Computed values

Calculations on the Ag vacancy in silver aluminum oxide (Pna21, #33) with r²SCAN with HSE06 band edges (remark: further charges may be stable) yield an unpaired-spin count for q = 0 of 1 and an unpaired-spin count for q = -1 of 0.00. Calculations on the (010) surface of Pt2PdAl (Fmmm) (ending in half a plane of Pt over Pt) with r2SCAN yield a direction-averaged surface stress (tensile positive) of 1.2 N/m. Calculations on an In interstitial in monoclinic indium orthoniobate with HSE06 yield a free-to-bound emission linewidth at 300 K (hole capture in charge state +2) of 0.68 eV. Calculations on S on Sb's site in CdAl4Sb4S (R3m) (site 3a at 0 0 0.95) with r²SCAN+rVV10 with HSE06 band edges (remark: further charges may be stable) yield an unpaired-spin count for q = +1 of 0.00 and an unpaired-spin count for q = 0 of 1. With HSE06, we obtain for Ca on Hf's site next to Sr on Hf's site in monoclinic HfO2 (P21/c) (remark: the host may rearrange around Ca_Hf–Sr_Hf(-2)) a metastable (2−/3−) defect level above the top of the valence band of 2.42 eV and a metastable (2−/3−) defect level below the bottom of the conduction band of 3.27 eV. With r²SCAN with HSE06 band edges, we obtain for Te on Na's site in Na2Te2O5 (C2/c) (site 8f at 0.17 0.01 0.71, in the growth that favours it most) (remark: further charges may be stable) a formation energy at the VBM for charge state +3 of -2.96 eV, a formation energy at the VBM for charge state +2 of -1.26 eV, a formation energy at the VBM for charge state +1 of -0.01 eV, a formation energy at the VBM for charge state 0 of 2.32 eV and a formation energy at the VBM for charge state -1 of 4.56 eV. With r2SCAN, we obtain for Cu at infinite dilution in Mg4Sn2Sr (P42/mnm, #136) (remark: it replaces Mg; with a chemical potential of 0.0 eV for the replaced atom) a solution energy relative to the elemental solute of 0.66 eV. Calculations on SeSnTe (C2/m, #12) with r²SCAN+rVV10 yield a calculated direct band gap of 0.23 eV and a calculated SOC-corrected band gap of 0.00 eV. With r2SCAN, we obtain for a (0001)-oriented BCr5Si3 surface (P63/mcm, #193) (Cr (out of Cr2B) termination above Cr3Si3 and, on the other side, CrB (out of Cr2B) termination above Cr3Si3) a mean surface energy γ of 2.25 J/m² and a mean tensile surface stress averaged over in-plane directions of -0.1 N/m. With r2SCAN, we obtain for a (001)-oriented CuLa2Pt3Si4 surface (P-4m2, #115) (a half layer of La termination above Pt) a work function φ of 2.17 eV. With r2SCAN, we obtain for the neutral Cu vacancy in L21 AlCu2Zr (Cu-rich growth conditions) a formation energy of the unrelaxed defect of 0.82 eV and a change in total magnetization of 0.0 μ_B. With r2SCAN, we obtain for the (100) surface of NiZnSb (F-43m) (ending in half a plane of Ni over ZnSb) a surface energy per unit area of 1.25 J/m². With HSE06, we obtain for antisite Te on the Y sublattice in O12TeY6 (R-3, #148) (remark: further charges may be stable) a (3+/+) defect level above the top of the valence band of 1.38 eV and a (3+/+) defect level below the bottom of the conduction band of 3.37 eV. Calculations on F diffusing interstitially in rutile titania (charge state +1) with r2SCAN (remark: At the highest saddle the closed shell isn't the lowest electronic state; this method missed its lab check) yield a migration barrier along [1 -1 0] of 2.44 eV. With HSE06, we obtain for a Mg interstitial in Mg2STe (P3m1, #156) (remark: further charges may be stable) a (2+/+) defect level above the top of the valence band of 1.75 eV and a (2+/+) defect level below the bottom of the conduction band of 0.65 eV. Calculations on N on O's site in Ca4Al2Si2O11 (C2) (site 4c at 0.02 0.79 0.75) with HSE06 yield a (+/0) defect level above the top of the valence band of 0.66 eV, a (+/0) defect level below the bottom of the conduction band of 5.91 eV, a (0/−) defect level above the top of the valence band of 1.68 eV and a (0/−) defect level below the bottom of the conduction band of 4.89 eV. Calculations on a random mixed crystal of Mn5Si1.5Ge1.5 (P63/mcm, #193) with r2SCAN yield a volume per atom of 13.3 A^3/atom. Calculations on a H interstitial defect in β-NaFeO2-type zinc germanium dinitride (at the chemical potential limit most favorable to the defect) with r²SCAN with HSE06 band edges yield a formation energy at the VBM for charge state +1 of -0.39 eV and a formation energy at the VBM for charge state -1 of 5.62 eV. Calculations on a (512)-oriented Ba3Ca2SrTe6 surface (C2/m, #12) (BaSrTe2 (out of Ba3Ca2SrTe6) termination above Ba2SrCaTe4 (out of Ba3Ca2SrTe6) and Ba3Ca2SrTe6 and, on the other side, BaCaTe2 (out of Ba3Ca2SrTe6) termination above Ba2Ca2Te4 (out of Ba3Ca2SrTe6) and Ba3Ca2SrTe6) with r²SCAN+rVV10 yield a mean surface energy γ of 0.58 J/m² and a mean tensile surface stress averaged over in-plane directions of 0.4 N/m. Calculations on C replacing O in AsAuO4 (C2/c, #15) (8f (0.02, 0.23, 0.07)) with r²SCAN with HSE06 band edges (remark: further charges may be stable) yield a (2+/0) defect level above the top of the valence band of 0.76 eV and a (2+/0) defect level below the bottom of the conduction band of 2.95 eV. With HSE06, we obtain for antimony(III) selenide (P21/c, #14) a calculated 1L band gap of 2.16 eV. Calculations on the (110) surface of Aurivillius-phase SrBi2Ta2O9 (Cmc21) (ending in BiO over O, from the bulk band edges) with HSE06 yield a CBM depth below vacuum of 3.62 eV. In experiments on SrBi2Ta2O9 (Cmc21), the electron affinity is 3.4 eV (film, XPS). Calculations on Fe replacing Ta in B-tantalum(V) oxide (C2/c, #15) with r²SCAN with HSE06 band edges yield a (+/0) defect level above the top of the valence band of 0.90 eV, a (+/0) defect level below the bottom of the conduction band of 3.79 eV, a (0/−) defect level above the top of the valence band of 1.62 eV, a (0/−) defect level below the bottom of the conduction band of 3.07 eV, a (−/2−) defect level above the top of the valence band of 1.62 eV and a (−/2−) defect level below the bottom of the conduction band of 3.07 eV. With HSE06, we obtain for substitutional In in diamond-cubic germanium a total spin moment for q = -1 of 0 μ_B.